Simulation summary

Within DFT-PBE, Fe2CoNi(110) (Pmmm, #47) (8.2 Å thin film) is found to have a net magnetic moment μ of 1.93 μB/atom.
Within DFT (LDA), InAlN2(11-20) (R3m, #160) (5.0 Å thin film) is found to have a VBM depth below vacuum of 5.14 eV.
Within PBE+D3(BJ), SnO (Pmn2_1, #31) is found to have a theoretical energy band gap of 1.29 eV. Measurements on SnO (P4/nmm) find a band gap of 0.7 eV (indirect, approximate).
Within rVV10, a neutral Ge-on-Bi antisite defect (site 1 of 2) in GeBi4Te7 (P-3m1, #164) (36-atom cell, chemical potentials of the pure elements) is found to have an E_form of 0.74 eV.
Within DFT (LDA), HfCl4 (P2/c, #13) is found to have an effective mass of electrons of 1.65 m₀.
Within PET-OMat-S (machine-learned potential), the (11-20) surface of RuMo (R-3m) (9.7 Å film) is found to have a γ_surf of 2.47 J m-2.
A neutral Ba-on-La antisite defect in BaLaAl2Si2 (P6/mmm, #191) (36-atom cell, chemical potentials of the pure elements) was studied in SevenNet-0 (machine-learned potential), where its E_form equals 1.19 eV.
MgSiO3 (C2/m) was studied in mBJ, where its effective mass of electrons equals 0.44 m₀.
Ga4AlB3N4As4 (P3m1, #156) was studied in DFT-PBEsol, where its V/N equals 13.7 Å³ per atom.
PdNi(10-10) (R-3m, #166) (3.8 Å thin film) was studied in MEAM (force field), where its γ_surf equals 1.49 J m-2.
Within DFT-PBE, HfSnSi2O8 (I-4m2, #119) is found to have a V/N of 11.0 Å³ per atom.
Within SevenNet-0 (machine-learned potential), a neutral vacancy on the B sublattice (next to 2 B and 1 C) in CsB3C5 (Amm2, #38) (36-atom cell, chemical potentials of the pure elements) (remark: doubtful: it relaxed to a cell whose proportions differ from the given one's by over 8%) is found to have an E_form of 1.30 eV.